DFT results

r2SCAN gives Zr3Pt5 (P4/mmm, no. 123) a lattice parameter a of 3.499 Å and a c lattice constant of 11.62 Å.

HSE06 predicts that substitutional germanium on the oxygen site (Ge_O) (site 3 of 5) in monoclinic yttrium oxide (C2/m, no. 12) (site fraction 1/27) has a lattice parameter a of 14.19 Å, a cell parameter along the b axis of 3.480 Å, a c lattice constant of 8.678 Å and a relative variation of the volume per atom of 3.225 %.

r2SCAN gives LaAg3Al (I4mm) a lattice parameter a of 4.414 Å, a c lattice constant of 11.28 Å, a theoretical density of 7.395 g cm⁻³, a nearest-neighbor distance averaged over all atoms of 2.726 Å and a separation of the closest pair of atoms of 2.549 Å.

r2SCAN predicts that Ni3Cu2Al (P-3, no. 147) has a lattice parameter a of 4.999 Å and a c lattice constant of 6.168 Å.